Simulation summary

| Crystal | Symmetry | Functional | Largest atomic moment [μB] | Magnetisation [T] | Lead of parallel spins over the best other order [meV per magnetic atom] |
|---|---|---|---|---|---|
| ReCd<sub>11</sub>As<sub>24</sub> | C222 | r2SCAN | 1.69 | 0.00 | -14 |